Simulation summary

With PET-MAD-S 1.6 (machine-learned potential), we obtain for NbLuSe4 [P2/c, monoclinic] a VRH shear modulus G of 27.48 GPa, a Hill-averaged Young's modulus of 72.91 GPa, a largest normal-mode wavenumber at the simulation cell's Brillouin-zone center of 291.2 1/cm, an isotropic Poisson ratio (VRH) of 0.327, a vL (polycrystal) of 4.013 km s⁻¹ and a polycrystalline shear wave velocity of 2.036 km s⁻¹.

With SevenNet-l3i5 (machine-learned potential), we obtain for BaCd2AgZn [I4mm] a VRH shear modulus G of 10.37 GPa, a Hill-averaged Young's modulus of 28.48 GPa, an elastic modulus C11 of 50.56 GPa, an elastic modulus C12 of 22.08 GPa, an elastic modulus C13 of 37.40 GPa and an elastic modulus C33 of 54.34 GPa.

Calculations on MgHg2STe2 [Cm, monoclinic] with PET-MAD-S 1.6 (machine-learned potential) yield a VRH shear modulus G of 12.99 GPa, a Hill-averaged Young's modulus of 35.32 GPa, an isotropic Poisson ratio (VRH) of 0.360, a vL (polycrystal) of 3.071 km s⁻¹, a polycrystalline shear wave velocity of 1.438 km s⁻¹ and a ΘD (elastic) of 152.8 K.

With PET-OMat-S (machine-learned potential), we obtain for Ag2BeSiSe4 [I-4, tetragonal] a VRH shear modulus G of 19.93 GPa, a Hill-averaged Young's modulus of 53.44 GPa, an elastic modulus C11 of 80.69 GPa, an elastic modulus C12 of 48.40 GPa, an elastic modulus C13 of 45.83 GPa and an elastic modulus C33 of 66.00 GPa.

With PET-MAD-S 1.6 (machine-learned potential), we obtain for RbIrS2 [P-3m1] a VRH shear modulus G of 37.06 GPa, a Hill-averaged Young's modulus of 94.55 GPa, an elastic modulus C11 of 132.5 GPa, an elastic modulus C12 of 46.60 GPa, an elastic modulus C13 of 38.62 GPa and an elastic modulus C33 of 120.5 GPa.

Calculations on KInSe2 [I-4m2] with PET-OMat-S+D3(BJ) (machine-learned potential) yield a VRH shear modulus G of 13.00 GPa, a Hill-averaged Young's modulus of 34.01 GPa, an elastic modulus C11 of 68.69 GPa, an elastic modulus C12 of 6.03 GPa, an elastic modulus C13 of 16.03 GPa and an elastic modulus C33 of 52.58 GPa.

With PET-OMAD-S (machine-learned potential), we obtain for Cu3Ag5 [P4/mmm, tetragonal] a VRH shear modulus G of 40.41 GPa, a Hill-averaged Young's modulus of 109.6 GPa, an elastic modulus C11 of 188.2 GPa, an elastic modulus C12 of 83.29 GPa, an elastic modulus C13 of 113.9 GPa and an elastic modulus C33 of 142.8 GPa.

Calculations on In3Ga3Sb2As4 [Cm] with PET-MAD-S 1.6 (machine-learned potential) yield a VRH shear modulus G of 28.72 GPa, a Hill-averaged Young's modulus of 73.05 GPa, a largest normal-mode wavenumber at the simulation cell's Brillouin-zone center of 239.3 1/cm, an isotropic Poisson ratio (VRH) of 0.272, an empirical-model Hv of 4.336 GPa and a vL (polycrystal) of 4.075 km s⁻¹.